Calculated properties

compound	symmetry	case	method	result
Ca2LaO6Ru	R-3, #148	in the unit cell of Ba2LaRuO6	MACE-MPA-0 (machine-learned potential)	G_H 41.04 GPa; Young's modulus E in the Hill approximation 99.09 GPa; c11 116.4 GPa; c12 35.13 GPa; c13 20.62 GPa; c33 122.2 GPa
ordered Ga0.5Al0.5N	P3m1, #156	(0001) biaxial strain, ε = +2%	PBE	calculated smallest valence-to-conduction band gap at the same k-point 2.433 eV
BiNi2Sn	P-6m2, #187	at p = 4 GPa	SevenNet-l3i5 (machine-learned potential)	cell volume per atom 17.9 Å³ per atom
O6Pb2SnTi	P4mm, #99	(001) biaxial strain, ε = -3%	PBE	unit-cell parameter a 5.499 Å; unit-cell parameter c 4.881 Å; calculated density 7.617 g cm⁻³; mean nearest-neighbor separation 2.039 Å; shortest Ti–X distance (X in the first shell) 1.735 Å; maximum first-shell bond length around titanium 1.735 Å